{"compound": "amorphous InGaZnO_x (In/Ga/Zn molar ratio 3/1/1)", "system": "O atom (bonded to 3 In and 1 Zn; 3.90 Å from the defect) at an O vacancy (charge +2; the missing O was bonded to 2 In and 2 Zn; nearest metals In at 2.0 Å, In at 2.2 Å, Zn at 2.6 Å, Zn at 2.9 Å and Zn at 3.1 Å)", "method": "DFT-r2SCAN", "remark": "not checked against measurements; a learned potential made the glass; includes a lasting rearrangement of the glass; without the cell's charged background, about 0.2 eV higher per unit of positive charge; with the core hole its sign may differ", "initial-state contribution to the O 1s binding energy shift from the average over O atoms in the defect-free film [eV]": -0.27, "defect-induced initial-state shift in the O 1s binding energy of the same atom [eV]": -0.13}
{"compound": "beta-silicon nitride", "space_group": "P6_3/m", "system": "Ag-on-Si substitution, charge -1, spin 1, about Cs symmetry, nucleus: Si with 4 N at 1.64 to 1.75 Å, 3.0 Å from the atom with the most spin, mean of 2 alike", "method": "PBEsol on HSE06 geometries", "remark": "the isotropic part lacks core polarization", "²⁹Si isotropic hyperfine coupling constant [MHz]": 2.96, "silicon-29 dipolar hyperfine coupling constant (A∥ − A_iso)/2 [MHz]": -0.26}
{"compound": "a shorted capacitor of polar (Pca21) Hf0.5Zr0.5O2 (001) between Ti-ended TiN(111) electrodes", "system": "8 cation planes thick, ordered alloy, rock-salt TiN strained to fit the film, abrupt single-domain model, polarization counted from cubic fluorite, with Sc in place of all the outermost cations and 1/2 O removed for each outermost cation at its top interface, polarized away from the top interface, planes counted from the interface that the polarization points away from", "method": "r2SCAN+rVV10", "remark": "not checked against measurements; the film became distorted at an interface", "average Bader charge of the cations in cation plane 7 [e]": 2.55, "average Bader charge of the cations in cation plane 8 [e]": 2.00}
{"compound": "clean Ni(111)", "system": "C atom (in C2H5S; bonded to 3 H and C) of reacted EtSH (split into C2H5S (on Ni) and H (on Ni)), surface coverage 1.20 nm⁻²", "method": "PBEsol ΔSCF on r2SCAN+rVV10 geometries", "remark": "its lab check passed, but had no case like this; other products may be lower; the hole is probably overscreened in this small cell", "C 1s core-level binding energy relative to E_F (calibrated against one experimental peak) [eV]": 284.75}
{"compound": "o-hafnia", "space_group": "Pca2_1", "system": "In-on-Hf substitution, charge -2, spin 1/2, about C1 symmetry, nucleus: O with 3 Hf at 2.09 to 2.20 Å and 1 In at 2.41 Å, 2.41 Å from the atom with the most spin", "method": "DFT-HSE06", "remark": "this charge is never the stable one; the electron may be partly the host's own", "¹⁷O principal hyperfine coupling constant (smallest in magnitude) [MHz]": -38.1, "intermediate-magnitude principal value of the ¹⁷O hyperfine tensor [MHz]": -38.2, "largest-magnitude principal value of the ¹⁷O hyperfine tensor [MHz]": -47.2, "A_iso^core(¹⁷O) [MHz]": 1.53}
{"compound": "a parallel bilayer of WSi2N4 in AbBcBbA BcCaCcB stacking", "system": "under a vertical pressure of 4 GPa, sites lettered from the bottom, anions in capitals", "method": "r2SCAN+rVV10", "remark": "not checked against measurements", "vertical separation between the closest atomic planes of neighboring layers [Å]": 2.742, "electrostatic potential jump from the vacuum below to the vacuum above [mV]": 242.8, "interlayer shear phonon frequency with the layers treated as rigid [cm⁻¹]": 22.1, "LB mode frequency (rigid-layer approximation) [cm⁻¹]": 43.2, "change in average atomic-site electrostatic potential from the bottom layer to the top layer [mV]": 236.5, "2D electron density lost by the bottom layer to the top layer [×10¹² cm⁻²]": -5.47}
{"compound": "amorphous InGaZnO_x (In/Ga/Zn molar ratio 3/2/1)", "system": "O atom (bonded to 2 Ga and 1 Zn; 2.56 Å from the defect) at interstitial H (charge -1; as a hydroxyl; nearest metals Zn at 2.4 Å, Ga at 2.4 Å, Ga at 2.5 Å, Ga at 2.7 Å and In at 2.9 Å)", "method": "HSE06 on r2SCAN geometries", "remark": "such values missed their lab check; a learned potential made the glass; metals trap two of the electrons, and in HSE06 such forms are almost never as stable as charge +1; includes a lasting rearrangement of the glass", "¹⁷O QCC (C_Q) [MHz]": 5.95}
{"compound": "transfer of one hydrogen atom from SiH3Cl* to the surface, leaving SiH2Cl*, on NiSi(111) (Ni/Si-terminated, 1.7 preadsorbed CH2CHCH2/nm²)", "system": "A = 1.16 nm²", "method": "harmonic transition-state theory on rev-vdW-DF2", "remark": "this method missed its lab check on clean surfaces' barriers; the barrier may be too low, as DFT didn't follow the whole path", "log10 of the forward rate constant in s⁻¹ at 200 °C": 13.0, "log10 of the forward rate constant in s⁻¹ at 300 °C": 13.1, "log10 of the forward rate constant in s⁻¹ at 400 °C": 13.1, "base-10 logarithm of the per-site reverse rate constant in s⁻¹ at 300 °C and unit coverages": 3.3, "log10 of the unblocked reaction probability per gas-surface encounter at 300 °C (no blocking by the layer)": 0.0}
{"compound": "the gas-phase abstraction Rh(Me-amd)(CO)2 + NH2 → Rh(CH3NC(CH2)NCH3)(CO)2 + NH3", "system": "Me-amd: N,N'-dimethylacetamidinate", "method": "transition-state theory with Eckart tunneling on ωB97M-V//ωB97X-D3(BJ)", "remark": "not checked against measurements", "log10 k_HPL at 100 °C (k in cm³/molecule/s)": -17.1, "log10 k_HPL at 200 °C (k in cm³/molecule/s)": -16.5, "log10 k_HPL at 300 °C (k in cm³/molecule/s)": -16.0, "log10 k_HPL at 400 °C (k in cm³/molecule/s)": -15.5}
{"compound": "4H-silicon carbide", "system": "Hg-on-Si substitution, 4H polytype, charge -1, spin 1/2, on the hexagonal site of Si, about C1 symmetry, nucleus: Si with 4 C at 1.85 to 1.90 Å, 5.01 Å from the atom with the most spin", "method": "DD-PBE0 on HSE06 geometries", "Voronoi spin population of the atom [electrons]": 0.015}
{"compound": "O interstitial near the amorphous Al2O3/amorphous InGa3Zn2O8 interface", "system": "4.4 Å into amorphous InGa3Zn2O8 from interface 1, bonded to 1 In + 2 O at charge +2 and to 1 Ga + 1 In + 1 Zn at charge -2", "method": "DFT-HSE06", "remark": "one site in one model; shallow levels aren't counted; the defect moves or rebonds away from this site; its depth differs with its charge", "energetically favored charge state with the Fermi level at the top of the valence band of amorphous InGa3Zn2O8 [e]": 2, "equilibrium charge state at E_F = E_C in a-InGa3Zn2O8 [e]": -2}
{"compound": "bare a-InGaZnO4", "system": "one impact of a neutral 5 eV Cl atom, θ_i = 0°, aimed at a spot 0.1 Å from the highest-lying In atom, trajectory line 1.69 Å from O lying at the top and 0.10 Å from In lying 1.2 Å below the top, T = 0 K, depth counted down from the host's highest atom, negative above it", "method": "r2SCAN molecular dynamics", "remark": "one trajectory, not a mean; a learned potential made the glass", "distance from the projectile to the nearest atom at 91.3 fs [Å]": 3.28, "distance from the projectile to the nearest atom at 130.3 fs [Å]": 3.47, "distance from the projectile to the nearest atom at 171.7 fs [Å]": 3.51}
{"compound": "amorphous Ta50N32O18 with one added Li atom", "system": "starting positions at the largest voids, after relaxation, mean over sites", "method": "DFT-r2SCAN", "remark": "a learned potential made the glass", "electrons lost by Li at the lowest-barrier hop's transition state (Bader analysis) [e]": 0.88, "atomic volume of Li from Bader analysis, saddle point of the easiest hop [Å3]": 3.0, "magnetic moment of Li at the saddle point of the jump with the lowest migration barrier [μ_B]": 0, "nearest-neighbour distance of Li at the saddle point of the lowest-barrier hop [Å]": 1.80}
{"compound": "zircon-type ZrSiO4", "system": "Cl interstitial, lowest-energy structure on the migration pathway", "method": "DFT-r2SCAN", "remark": "a rival form or path lies close; not checked against measurements", "algebraically smallest eigenvalue of P_ij, the elastic dipole tensor, in the +1 charge state with E_F at the valence-band edge (positive if the crystal expands) [eV]": 6.7, "middle principal elastic dipole moment at charge +1, Fermi level at VBM (sign convention: positive expands the crystal) [eV]": 18.8, "highest principal component of the elastic dipole tensor, P_max (charge state +1, Fermi level at the valence band maximum, positive for expansion of the host) [eV]": 22.3}
{"compound": "N2O* → NO* + N* on Cp-precovered Rh(111) (1.9 Cp/nm²)", "system": "A = 1.57 nm²", "method": "optB88-vdW//rev-vdW-DF2", "remark": "not checked against measurements", "reaction energy at infinite separation of the adsorbed species [eV]": -1.71}
{"compound": "GaP", "space_group": "F-43m", "system": "recoiling P atom, bonded to 4 Ga, 144-atom cell at 0 K, kicked along [0.75 0.4 1], 54° from pointing at a bonded neighbour, on a line that passes 1.3 Å from the P atom 3.6 Å ahead, one trajectory after a recoil of 14.3 eV", "method": "RPBE on r2SCAN geometries", "remark": "not checked against measurements", "stored energy E_stored of the displacement damage after structural relaxation [eV]": 3.35}